Computed values

Compound; Symmetry; Theory; Result; experiment
fcc Pt; -; DFT-PBEsol; "density of states within about 0.2 eV of the Fermi level 1.798 states/eV per atom; mean Fermi velocity 4.320 10⁵ m/s; shear modulus (Hill average) 67.24 GPa; Young's modulus (Hill average) 187.2 GPa; elastic constant C12 254.8 GPa; elastic constant C44 79.34 GPa"; shear modulus = 61 GPa (fcc, commercial purity), Young's modulus = 170 GPa (polycrystal, wire), C12 = 250.7 GPa (fcc, 298 K), C44 = 76.5 GPa (single crystal, 300 K)
Sr2Hg2InGa5; C2; DFT-HSE06; density of states within about 0.2 eV of the Fermi level 0.238 states/eV per atom; -